Calculated properties

[HISS + transition-state theory with a kT/h prefactor] intact O site in the near-interface region of amorphous Al2O3 on SnO(001), 2.6 Å into the amorphous Al2O3 from interface 2, total charge +1, reaction: O-H → H on another O, sought towards the channel's middle (remark: one path at one site in one model; not checked against measurements): log10 of the ZPE-corrected reverse rate constant in s⁻¹ at 125 °C = -2.3, log10 of the ZPE-corrected reverse rate constant in s⁻¹ at 400 °C = 4.2
[HSE06 + transition-state theory with a kT/h prefactor] regular Si-Si bond adjacent to the SiO2-on-relaxed-Si0.25Ge0.75(001) interface, 0.7 Å into the Si0.25Ge0.75 from interface 2, total charge 0, reaction: Si-Si + H2O → Si-OH + H-Si (remark: one path at one site in one model; the bonds that change differ from those named; not checked against measurements): log10 of the ZPE-corrected reverse rate constant in s⁻¹ at 125 °C = -5.8, log10 of the ZPE-corrected reverse rate constant in s⁻¹ at 400 °C = 2.1
[r2SCAN+rVV10 + transition-state theory with a kT/h prefactor] an O vacancy near the interface of amorphous Y2O3 on amorphous SiO2, 1.3 Å into the amorphous Y2O3 from interface 1, total charge 0, reaction: among the atoms of the O vacancy + H2, a step that breaks Y-O, Y-H, Y-O and Y-H and forms Y-H, Y-O, Y-H and Y-H (remark: one path at one site in one model; a more direct path may be much lower; an end point may not be fully relaxed; more than one step, with one saddle converged; the path dips below its end; not checked against measurements): log10 of the ZPE-corrected reverse rate constant in s⁻¹ at 125 °C = -2.9, log10 of the ZPE-corrected reverse rate constant in s⁻¹ at 400 °C = 3.8
[RPBE + transition-state theory with a kT/h prefactor] a regular Si-O bond near the interface of amorphous SiO2 on β-Ga2O3(-201), 1.7 Å into the amorphous SiO2 from interface 1, total charge 0, reaction: Si-O + H2 → Si-H + H-O (remark: one path at one site in one model; the bonds that change differ from those named; an end point may not be fully relaxed; more than one step, with one saddle converged; not checked against measurements): log10 of the ZPE-corrected reverse rate constant in s⁻¹ at 125 °C = -4.8, log10 of the ZPE-corrected reverse rate constant in s⁻¹ at 400 °C = 2.7
[LC-ωPBE + transition-state theory with a kT/h prefactor] Si dangling bond back-bonded to three O atoms near the SiO2/Si(110) interface, 4.3 Å into the amorphous SiO2 from interface 2, total charge 0, reaction: Si• + NH3 → Si-NH2 + H (remark: one path at one site in one model; the bonds that change differ from those named; an end point may not be fully relaxed; not checked against measurements): log10 of the ZPE-corrected reverse rate constant in s⁻¹ at 125 °C = 6.3, log10 of the ZPE-corrected reverse rate constant in s⁻¹ at 400 °C = 9.2
[HSE06 + transition-state theory with a kT/h prefactor] an O vacancy near the interface of Si4O5N2 on Si(001), 0.8 Å into the amorphous Si4O5N2 from interface 1, total charge 0, reaction: among the atoms of Si-Si + HF, a step that breaks F-H and forms Si-F and Si-H (remark: one path at one site in one model; a more direct path may be much lower; an end point may not be fully relaxed; may include a change elsewhere in the stack; more than one step, with one saddle converged; the products have a lower arrangement; not checked against measurements): log10 of the ZPE-corrected reverse rate constant in s⁻¹ at 125 °C = -26.6, log10 of the ZPE-corrected reverse rate constant in s⁻¹ at 400 °C = -10.3
[HSE06 + transition-state theory with a kT/h prefactor] an O vacancy near the interface of SiO2 on the polar faces of 4H-SiC, 3.1 Å into the amorphous SiO2 from interface 1, the Si face, (0001), of 4H-SiC against SiO2, total charge 0, reaction: Si-Si + NH3 → Si-NH2 + H-Si (remark: one path at one site in one model; the bonds that change differ from those named; an end point may not be fully relaxed; the products have a lower arrangement; not checked against measurements): log10 of the ZPE-corrected reverse rate constant in s⁻¹ at 125 °C = -11.5, log10 of the ZPE-corrected reverse rate constant in s⁻¹ at 400 °C = -1.3
[HSE06 + transition-state theory with a kT/h prefactor] regular O atom near the interface of Al2O3 on cation-terminated In0.5Ga0.5As(001), 0.5 Å into the amorphous Al2O3 from interface 1, the upper cation-terminated (001) face of In0.5Ga0.5As against Al2O3, total charge +1, reaction: H in a bond of the channel → H on the interface's O (remark: one path at one site in one model; the bonds that change differ from those named; the products have a lower arrangement; not checked against measurements): log10 of the ZPE-corrected reverse rate constant in s⁻¹ at 125 °C = 8.7, log10 of the ZPE-corrected reverse rate constant in s⁻¹ at 400 °C = 10.7